crystal  symmetry  system  functional  calculated VBM–CBM gap [eV]
CdSnO$_{2}$  P4mm, No. 99  fixed MgSnO$_{2}$ cell  HSE06@PBE  1.02